Computed values

When Ho2PrK3Te6 in No. 12 is calculated with r²SCAN+rVV10, the volume is 35 Å³ per atom.